Computed values

Compound; Symmetry; Case; Functional; Volume [Å³/atom]
SnNiPt3Ag3; #38; -; r²SCAN; 16.0
Ga4AuAgPt2; #6; under biaxial strain of +2% in the (010) plane; r2SCAN+SOC; 16.8
GeSeS; P4/mbm; -; HISS+SOC; 20.7
VLuPO; #51; -; SevenNet-l3i5 (machine-learned potential); 16.4
In2NiO4; #74; -; GGA-PBEsol; 12.4
C12H12N2S2; #2; under an applied pressure of 3 GPa; HSE06+D3; 8.9
Ag2BaSiS3Se; #8; -; r²SCAN; 23.9
Ni2Ir6Ta; #12; -; r²SCAN; 13.9
Co3RuTaTi; #160; -; MACE-MPA-0 (machine-learned potential); 13.4
NbPbNO2; #123; under an applied pressure of 6 GPa; GGA-PBEsol; 12.8
GaAlCu3NiHf2; #156; under an applied pressure of 5 GPa; vdW-DF3-opt2; 14.2
Ni6HfGe6; #191; under biaxial strain of -0.75% in the (0001) plane; GAM; 13.0
LaMnGe; P4/nmm; -1% uniaxial strain along [001]; PET-OMat-S (machine-learned potential); 21.9
TiTe3Se; #40; -; optB88-vdW; 28.7
Mg7Se5Te2; #160; -; PET-OMAD-S (machine-learned potential); 28.1
WCrP8; #5; -; r²SCAN; 15.6